First-principles data

[r2SCAN] Ti2AlC in P63/mmc, Sc migration by the vacancy mechanism, on Al's site, paired with a vacancy of Al (remark: a structure wasn't relaxed in its final electronic state): net atomic charge of Sc from Bader analysis, lowest-energy state = 0.86 e, Sc magnetic moment in the lowest-energy configuration = 0.24 μB, defect relaxation volume in the ground state = 5.8 Å3, d_min(Sc-Ti) in the lowest-energy configuration = 2.93 angstrom, d_min(Sc-Al) in the lowest-energy configuration = 3.06 angstrom